DFT results

At the WC level, PtAu (P6̄m2) shows a density of states N(E) averaged over approximately EF ± 0.2 eV of 1.337 states/eV per atom and an average Fermi velocity of 2.938 10⁵ m/s.

According to r2SCAN+SOC, ZrHfC (Pmn2₁) has a density of states N(E) averaged over approximately EF ± 0.2 eV of 0.583 states/eV per atom.

At the r²SCAN level, MoHfSi₂C₄ (P3m1) shows a density of states N(E) averaged over approximately EF ± 0.2 eV of 0.282 states/eV per atom.

At the sX-LDA level, 1T-PdSe₂ (P3̄m1) shows a density of states N(E) averaged over approximately EF ± 0.2 eV of 0.339 states/eV per atom and an average Fermi velocity of 6.838 10⁵ m/s.

According to DFT-LDA, Fe2Ga2S5 (P-3m1) (remark: not the ground state; doubtful) has a density of states N(E) averaged over approximately EF ± 0.2 eV of 0.947 states/eV per atom.

According to WC, CuLuSi (P6₃mc) (+3% biaxial (0001) strain at constant perpendicular cell length) has a density of states N(E) averaged over approximately EF ± 0.2 eV of 0.169 states/eV per atom, a strain energy of 26.52 meV/atom and a half-trace of the in-plane stress tensor (compression negative) of 7.819 GPa.

According to GGA-PBEsol, Mo₄TiNb (Cmm2) has a density of states N(E) averaged over approximately EF ± 0.2 eV of 0.829 states/eV per atom, a GH of 86.22 GPa, a polycrystalline Young's modulus (Hill) of 229.9 GPa, a Poisson's ratio νH in the Hill approximation of 0.333, a longitudinal sound velocity vl (polycrystalline) of 6.097 km s⁻¹ and a transverse wave speed cT in a polycrystalline solid of 3.051 km s⁻¹.

At the HSE level, RhV₃Hf₂ (R3̄m) shows a density of states N(E) averaged over approximately EF ± 0.2 eV of 0.289 states/eV per atom.

At the SG4 level, Sc2HfGa (P4/mmm) shows a density of states N(E) averaged over approximately EF ± 0.2 eV of 0.922 states/eV per atom, an average Fermi velocity of 2.802 10⁵ m/s, a ħω_p (directional average) of 3.759 eV, a ħω_p,ab of 4.121 eV, a c-axis unscreened plasma energy of 2.901 eV and a direction-averaged ρλ of 12.81 10⁻¹⁶ Ω m².

At the WC level, FeB-type TiSi (Pnma) (+1% biaxial strain in the (001) plane, other dimensions held) shows a density of states N(E) averaged over approximately EF ± 0.2 eV of 0.316 states/eV per atom.

At the rev-vdW-DF2 level, GaCdZr₄ (I422) (+1% uniaxial strain parallel to [110]) shows a density of states N(E) averaged over approximately EF ± 0.2 eV of 1.077 states/eV per atom.

At the PBEsol+D3 level, Cd₂B (P3̄m1) (fixed Mg₂B cell) shows a density of states N(E) averaged over approximately EF ± 0.2 eV of 0.317 states/eV per atom.

At the r2SCAN+SOC level, VB₃ (R3̄m) shows a density of states N(E) averaged over approximately EF ± 0.2 eV of 0.342 states/eV per atom.

At the r2SCAN+SOC level, PtRh2Cd (Cmmm) shows a density of states N(E) averaged over approximately EF ± 0.2 eV of 0.951 states/eV per atom and an average Fermi velocity of 4.021 10⁵ m/s.

At the HSE level, Pd₅TlAs (P4/mmm) (fixed CdPd₅As cell) shows a density of states N(E) averaged over approximately EF ± 0.2 eV of 0.131 states/eV per atom.

According to SCAN, AlPd₃ (P6₃/mmc) has a density of states N(E) averaged over approximately EF ± 0.2 eV of 0.802 states/eV per atom.